Rh5CdZnIn37 (#75) by r2SCAN meta-GGA -> energy of formation -0.16 eV per atom
KMn2AsSe (#107) by r²SCAN+rVV10 -> energy of formation -0.88 eV per atom
Na2AlRhO4 (C2/m) by r²SCAN+rVV10 -> energy of formation -2.11 eV per atom
Ca2Os2I (P63/mmc) by r²SCAN+rVV10 -> energy of formation -0.56 eV per atom
Ag3SbSe3 (#161) by r²SCAN+rVV10 -> energy of formation -0.16 eV per atom
BaAg (#221) by r2SCAN meta-GGA -> energy of formation -0.23 eV per atom
BaTe2Br (Cmcm) by r²SCAN+rVV10 -> energy of formation -1.45 eV per atom
Ni2Zn2Ga (#139) by r2SCAN meta-GGA -> energy of formation -0.27 eV per atom
RbAuBr3 (#12) by r²SCAN+rVV10 -> energy of formation -0.96 eV per atom
perovskite BiInO3 (#33) by r2SCAN meta-GGA -> energy of formation -1.54 eV per atom
WBeB (#194) by DFT (PBEsol) -> energy of formation -0.31 eV per atom
MgCo2B2 (#139) by r2SCAN meta-GGA -> energy of formation -0.23 eV per atom
perovskite NaWO3 by DFT (PBEsol) -> energy of formation -2.18 eV per atom
NaCdBi (F-43m) by r2SCAN meta-GGA -> energy of formation -0.31 eV per atom
Bi4Cl3F (#8) by r²SCAN+D4 -> energy of formation -0.94 eV per atom
AuThTe5 (#63) by r²SCAN+rVV10 -> energy of formation -0.59 eV per atom